theta-aluminium oxide, diffusion of interstitial Hf, path: the lowest for long-range travel along one line, charge +2 by HSE06 hybrid DFT (remark: depends on the cell's size; not checked against measurements) -> migration energy 2.78 eV
scandium trialuminide [Pm-3m, #221], random distribution of Cl on the Al sublattice, 12.0 per 100 lattice sites, or 16% of the Al sites by LDA on PBEsol geometries (remark: many defects may have changed form on relaxing) -> density of states at the Fermi level 0.44 states/(eV atom)
monoclinic ZrO2 [P21/c], Si on Zr's site next to Ta on Zr's site, in its lowest form at each charge by HSE06 hybrid DFT (remark: not checked against measurements) -> change in defect formation energy at -1.5% volumetric strain under hydrostatic deformation, charge state -1, Fermi level at the VBM 71 meV, change in defect formation energy at +1.5% volumetric strain under hydrostatic deformation, charge state -1, Fermi level at the VBM -49 meV, strain-induced shift in formation energy under -2% in-plane biaxial strain on (001), q = -1, E_F = E_VBM -142 meV, strain-induced shift in formation energy under +2% in-plane biaxial strain on (001), q = -1, E_F = E_VBM -31 meV, formation energy change ΔE_form at the VBM for defect charge -1 (uniaxial stress ∥ [100], -1% strain) 100 meV, formation energy change ΔE_form at the VBM for defect charge -1 (uniaxial stress ∥ [100], +1% strain) -99 meV
clean NiSi(010) surface (indexed in Pnma with b as the shortest axis), N atom (in C6H18N3Sn; bonded to 2 C and Sn) of reacted Sn(NMe2)4 (split into C6H18N3Sn (on Ni and Si) and C2H6N (on Si)), coverage 0.44 per nm² by r2SCAN+rVV10 (remark: the thin slab distorts; the surface is metastable, as it has a lower form; other products may be lower) -> N–C bond length 1.45 Å, N–Sn bond length 2.07 Å, perpendicular height above the outermost heavy atom of the adsorbate-free substrate 4.1 Å
Si–N bond cleavage in Si(CH3)(OH)2-NHSiH3 (a cluster model of SiCN) by H2F3⁻ in aqueous solution, 3 further explicit waters, etchant at 1 mol/L, associative path by r2SCAN-D4/SMD//B3LYP-D4 (remark: this method missed its lab check) -> relative Gibbs energy of the pre-reactive complex (25 °C, separated reactants as zero) 4.3 kJ mol⁻¹, ΔG of TS1 for Si-F bond formation at 25 °C with respect to the separate reactants 49.9 kJ mol⁻¹, Gibbs free energy change for forming the intermediate adduct from the separated reactants at 25 °C 0.0 kJ mol⁻¹, Gibbs free energy change from the separated reactants to the product complex at 25 °C -45.9 kJ mol⁻¹
N dangling bond (backed by two Si) with added H near the interface of SiO2 on Si3N4 (model 2), 1.6 Å into the amorphous Si3N4 from interface 2 by HSE06 hybrid DFT (remark: one site in one model) -> total spin magnetic moment (q = 0) 0.00 μB
bare anatase-phase TiO2 (101) substrate, C atom (bonded to H and 2 C; one of 5 alike) of intact adsorbed aniline, coverage 0.86 per nm² by PBEsol ΔSCF on r2SCAN+rVV10 geometries -> BE(C 1s) relative to E_vac of the surface prior to adsorption (single-line experimental calibration) 290.04 eV
wurtzite beryllium monoxide, O vacancy paired with an O vacancy, charge 0, atom: Be with 2 O at 1.65 Å, 1.6 Å from the defect by r2SCAN ΔSCF (remark: such values missed their lab check, which had only other elements; functionals differ on Be's initial-state shifts) -> initial-state contribution to the Be 1s core-level shift relative to the perfect crystal 0.27 eV, final-state relaxation contribution to the Be 1s BE shift from the perfect-lattice value -1.36 eV
CuAu-I ordered In0.5Ga0.5As [P-4m2, #115], S dopant on an As site paired with a Ga vacancy, an ordered alloy, in its lowest form at each charge by HSEsol (remark: not checked against measurements) -> (−1/−2) double acceptor level above the valence band 0.32 eV, pressure coefficient of ε(-1/-2) − E_V -4 meV/GPa, pressure coefficient of E_C − ε(-1/-2) 100 meV/GPa
(0001)-oriented wurtzite Al0.67Sc0.33N between shorted (111)-oriented platinum electrodes, 8 cation planes thick, ordered alloy with zigzag chains of the rarer cation, fcc Pt strained to fit the film, abrupt single-domain model, with Nb in place of the metal of the electrode's first plane at its top interface, polarized away from the top interface, at the interface that the polarization points toward by r2SCAN+rVV10 (remark: not checked against measurements; an electrode reconstructed) -> film–electrode spacing, measured from the outermost cations to the first electrode plane 2.40 Å, out-of-plane buckling of the electrode's atomic layer adjacent to the film 0.10 Å, areal Bader charge density of the nearer half of the electrode -5.87 e/nm², average atoms-in-molecules (AIM) charge q(N) of the film's outermost nitrogen -2.18 e, furthest extent of the film's nitrogen beyond its last cation layer towards the electrode -0.50 Å
polar orthorhombic (Pca21) HfO2 with La on 6.25% of the cation sites and compensating vacancies on 1.56% of the O sites, clamped to the polar phase's (111) plane at +2% biaxial strain, in its own lowest orientation, one quasi-random Hf30La2O63 cell by DFT-LDA (remark: not checked against measurements) -> shortest edge length of the pseudo-cubic unit cell 5.045 Å, intermediate pseudocubic lattice parameter 5.075 Å, longest pseudocubic lattice parameter 5.251 Å
diamond cubic elemental silicon, Se at a substitutional site paired with Sn at a substitutional site, charge +1, spin 1/2, about C3v symmetry, nucleus: Si with 4 Si at 2.35 to 2.36 Å, 3.87 Å from the atom with the most spin, mean of 3 alike by r2SCAN on HSE06 geometries (remark: probably depends on the cell's size) -> net unpaired spin inside the atomic Voronoi polyhedron 0.008 electrons
transition state for the gas-phase protolysis reaction NbCl3I2 + HI → NbCl2I3 + HCl, singlet path by ωB97X-D3(BJ) -> bond-breaking Nb···Cl distance 2.54 Å, Nb-Cl Mayer bond order (breaking bond) 0.69, bond-breaking H···I distance 1.81 Å, H-I Mayer bond order (breaking bond) 0.56, bond-forming Nb···I distance 2.95 Å, Mayer bond order between the bond-forming Nb and I atoms 0.65
amorphous SiO2 with 4.1 OH per nm², band of the Si-O stretch of OH bonded to Si (mixed with the motion of the slab's own bonds; the lower in wavenumber of 2 such; 2 modes per cell) at the reacting site before the step O-H* + O-HfBr3* → (O)2HfBr2* + HBr (earlier: HfBr4 binds at O-H and loses Br as HBr), 1.5 nm² cell by r2SCAN+rVV10 (remark: such values missed their lab check in r2SCAN+rVV10; one small patch, and a learned potential made the glass) -> intensity-weighted centroid of the harmonic frequencies 974 cm⁻¹, harmonic frequency ω of the deuterated analog (D for H) 956 cm⁻¹
O vacancy near the interface of SiO2 on a Si0.75Ge0.25(001) layer strained to the Si lattice, 0.9 Å into the Si0.75Ge0.25 from interface 1, total charge 0, reaction: among the atoms of Si-Si + NH3, a step that breaks N-H and forms Si-H by r2SCAN+rVV10 + transition-state theory with a kT/h prefactor (remark: one path at one site in one model; a more direct path may be much lower; not checked against measurements) -> log₁₀ of the forward reaction rate (s⁻¹) including zero-point energy at 125 °C 9.4, log₁₀ of the forward reaction rate (s⁻¹) including zero-point energy at 400 °C 11.1, log10 k_−1 (k_−1 in s⁻¹, reverse step, ZPE-corrected) at 125 °C 3.0, log10 k_−1 (k_−1 in s⁻¹, reverse step, ZPE-corrected) at 400 °C 7.3
glassy LaAlO3, reaction La-O + HBr → La-Br + H-O of one molecule with one La-O bond, at one 2.79 Å bond picked for a low transition state, with the attacked La bonded to 6 O, and the leaving O to 4 La at angles of 87°, 127° and 130° to the bond, in the product by r2SCAN+rVV10 (remark: a learned potential made the glass; other bonds change too; the molecule falls apart with no barrier; the attacked bond doesn't fully break) -> separation between the La under attack and the departing O 3.00 Å, d(La–Br) between the attacked atom and the Br from the molecule 3.42 Å, d(Br_molecule–H_transferred) 2.00 Å, distance d(O–H) between the leaving and transferred atoms 0.99 Å
glassy Zn2SiO4, reaction Si-O + HCl → Si-Cl + H-O of one molecule with one Si-O bond, at one 1.66 Å bond picked for a low transition state and for a low product, with the attacked Si bonded to 4 O, and the leaving O to 1 Si and 2 Zn at angles of 125° and 130° to the bond, before the molecule comes by r2SCAN+rVV10 (remark: a learned potential made the glass) -> Bader charge on Si at the site of attack 3.22 e, AIM charge on the departing oxygen atom -1.47 e
amorphous indium zinc oxide with an atomic In:Zn ratio of 5:1, In atom (neighbours O at 2.16, 2.16, 2.17, 2.20 and 2.22 Å; H at 1.85 Å; nearest metal Zn at 3.08 Å; 1.85 Å from the defect) at interstitial H (charge -1; as H on metal; nearest metals In at 1.9 Å, In at 1.9 Å, In at 3.1 Å, In at 3.3 Å and Zn at 3.4 Å) by LAK on r2SCAN geometries (remark: such values missed their lab check, which had only other elements; a learned potential made the glass; usually not the lowest form at this charge; the sign means little, as η is near 1) -> C_Q (e²qQ/h) of ¹¹⁵In -117 MHz, electric field gradient asymmetry parameter 0.94
amorphous In-Ga oxide (In:Ga = 1:5), Ga atom (bonded to 4 O; 3.77 Å from the defect) at interstitial H (charge -1; as H on metal; nearest metals Ga at 1.5 Å, Ga at 2.3 Å, Ga at 2.9 Å, Ga at 3.3 Å and In at 3.4 Å) by LAK on r2SCAN geometries (remark: such values missed their lab check; a learned potential made the glass; usually not the lowest form at this charge) -> ⁷¹Ga NMR quadrupolar coupling parameter C_Q 19.2 MHz
Si–O bond breaking by HF2⁻ in aqueous solution for Si(CH2OH)(OH)2–OSiH3, a cluster model of a low-k dielectric film or silane monolayer, 3 further explicit waters, etchant at 1 mol/L, associative path by r2SCAN-D4/SMD//B3LYP-D4 (remark: this method missed its lab check) -> relative Gibbs energy of the pre-reactive complex (25 °C, separated reactants as zero) -1.0 kJ mol⁻¹, ΔG of TS1 for Si-F bond formation at 25 °C with respect to the separate reactants 29.5 kJ mol⁻¹, Gibbs free energy change for forming the intermediate adduct from the separated reactants at 25 °C 17.0 kJ mol⁻¹, Gibbs free energy of TS2 (Si–O bond cleavage with H transfer) relative to the separated reactants at 25 °C 33.7 kJ mol⁻¹, Gibbs free energy change from the separated reactants to the product complex at 25 °C 3.6 kJ mol⁻¹
reactant complex of the gas-phase ligand exchange CuCl + Si(CH3)3(N(CH3)2) → Cu(N(CH3)2) + SiCl(CH3)3, singlet by r2SCAN-D4//ωB97X-D3(BJ) (remark: not checked against measurements) -> ΔH(298 K) relative to separated reactants -195.4 kJ mol⁻¹
RuCl2(CO)3 adsorbed on Ru(0001) precovered with 3.9 CH3 per nm², 1.02 nm² cell by r2SCAN+rVV10//rev-vdW-DF2 (remark: the same calculation in rev-vdW-DF2 missed its lab check on clean surfaces; it may split as it lands; an adsorbed state may be short-lived) -> adsorption energy difference from the bare surface (positive if weaker) 0.52 eV
H interstitial in amorphous In-W-Zn-O (In:W:Zn = 3:1:2), 155-atom sample no. 6 by DD-PBE0 + transition-state theory with r2SCAN prefactors (remark: a learned potential made the glass; the activation energy is too high, to judge by measurements on In-Ga-Zn oxides) -> lg(D / cm² s⁻¹) at 100 °C, Fermi level at E_C, with trapping at charge -1 -34.3, lg(D / cm² s⁻¹) at 200 °C, Fermi level at E_C, with trapping at charge -1 -27.2, lg(D / cm² s⁻¹) at 300 °C, Fermi level at E_C, with trapping at charge -1 -22.5, lg(D / cm² s⁻¹) at 400 °C, Fermi level at E_C, with trapping at charge -1 -19.2
O vacancy complexed with 2 H near the Al2O3/Ga-terminated GaAs(001) heterointerface, 0.1 Å into the amorphous Al2O3 from interface 1, the upper cation-terminated (001) face of GaAs against Al2O3 by HISS (remark: one site in one model; the passivant doesn't stay bonded at the defect; includes a wider rearrangement of the stack; the same calculation in HSE06 missed its lab check) -> (+4/+2) charge transition level above the VBM of GaAs 0.52 eV
V_O–H complex near the a-La2O3/a-SiO2 interface, 0.5 Å into the amorphous La2O3 from interface 1 by r2SCAN meta-GGA (remark: one site in one model; a metastable level in HSE06; includes a wider rearrangement of the stack; the same calculation in HSE06 missed its lab check) -> E(0/-1) − E_V, with E_V of amorphous La2O3 2.46 eV
amorphous indium gallium oxide with an atomic In:Ga ratio of 2:1, O atom (bonded to 3 In and 1 Ga; 2.81 Å from the defect) at interstitial H (charge -1; as a hydroxyl; nearest metals Ga at 2.4 Å, In at 2.7 Å, In at 2.8 Å, Ga at 2.8 Å and In at 3.0 Å) by r2SCAN meta-GGA (remark: not checked against measurements; a learned potential made the glass; it may ionize in a larger cell; metals trap two of the electrons, and in HSE06 such forms are almost never as stable as charge +1; without the cell's charged background, about 0.2 eV higher per unit of positive charge; with the core hole its sign may differ) -> initial-state O 1s binding energy relative to the average for oxygen in the defect-free film -0.15 eV, initial-state O 1s core-level binding energy shift relative to the same atom in the defect-free structure -0.12 eV
OH-terminated m-HfO2(001) (7.6 bridging OH nm⁻²), C atom (in C7H11HfN; bonded to 3 H and N; one of 2 alike) of the adsorbed product of the step O-H* + O-Hf(C5H5)(NMe2)2* → (O)2Hf(C5H5)(NMe2)* + HNMe2 (earlier: HfCp(NMe2)3 binds at O-H and loses NMe2 as HNMe2), coverage 0.95 per nm² by r2SCAN ΔSCF on r2SCAN+rVV10 geometries (remark: not checked against measurements; the product may have lower forms) -> carbon 1s binding energy relative to that of C bonded to 3 H and one N in cyclopentadienyl tris(dimethylamino)hafnium vapour -0.50 eV, initial-state component of the C 1s chemical shift with respect to C with one N and 3 H neighbours in cyclopentadienyl tris(dimethylamino)hafnium vapour 0.56 eV, C 1s XPS shift, final-state part (ref. C bonded to 3 H and 1 N in HfCp(NMe2)3 gas) -1.06 eV
amorphous InGaZnO_x (In/Ga/Zn molar ratio 5/1/6), O atom (bonded to 1 In, 1 Ga and 2 Zn; 2.70 Å from the defect) at an O vacancy holding one H (charge +1; as H on metal; the missing O was bonded to 2 In and 2 Zn; nearest metals In at 1.8 Å, In at 2.1 Å, Zn at 2.4 Å, Zn at 2.7 Å and Zn at 2.9 Å) by LAK on r2SCAN geometries (remark: such values missed their lab check; a learned potential made the glass; includes a lasting rearrangement of the glass) -> ¹⁷O quadrupole coupling constant (C_Q) -2.45 MHz
glassy Ta2O5, reaction Ta-O + HCl → Ta-Cl + H-O of one molecule with one Ta-O bond, at one 1.89 Å bond picked for a low transition state, with the attacked Ta bonded to 5 O, and the leaving O to 2 Ta at an angle of 160° to the bond, in the product by r2SCAN+rVV10 (remark: a learned potential made the glass; the attacked bond doesn't fully break) -> separation between the Ta under attack and the departing O 2.07 Å, d(Ta–Cl) between the attacked atom and the Cl from the molecule 2.40 Å, d(Cl_molecule–H_transferred) 3.78 Å, distance d(O–H) between the leaving and transferred atoms 0.98 Å
adsorbed AsH3 on the clean p(2×2)-reconstructed Si0.5Ge0.5(100) surface with buckled dimers, coverage 0.82 per nm², intact by HSE06-D3//r2SCAN+rVV10 (remark: the same calculation in r2SCAN+rVV10 missed its lab check; one random arrangement of the alloy; at best metastable, as a reacted form is lower in r2SCAN+rVV10) -> E_ad (negative values indicate attraction to the surface) -1.15 eV
(V_N + 2H) defect near the interface of Si3N4 on the polar surfaces of Al0.25Ga0.75N, 1.2 Å into the amorphous Si3N4 from interface 1, the metal face, (0001), of Al0.25Ga0.75N against Si3N4 by HSE06 hybrid DFT (remark: one site in one model; the defect moves or rebonds away from this site; not checked against measurements) -> binding energy (positive if bound) relative to 2 separate atoms of interstitial H 5.7 Å into the amorphous Si3N4 (Fermi level at the VBM of Al0.25Ga0.75N) -2.43 eV, binding energy (positive if bound) relative to 2 separate atoms of interstitial H 5.7 Å into the amorphous Si3N4 (Fermi level at the CBM of Al0.25Ga0.75N) -1.93 eV
low-density amorphous structure of InGaZnO4 at 5.53 grams per cubic centimetre, O atom (neighbours Ga at 1.83 Å (which has 5 O), Zn at 1.96 Å (4 O), Zn at 2.03 Å (4 O), Zn at 2.23 Å (4 O)), defect-free, quenched sample 5, 1 eV broadening, energy scale calibrated to ZnO's measured peak by LAK with a full core hole on r2SCAN geometries (remark: not checked against measurements; a learned potential made the glass) -> σ_peak (O K-edge absorption, 1st of 2 peaks) 1.02 Mb, O K-edge XANES peak height (absolute cross section, 2nd of 2 peaks) 1.16 Mb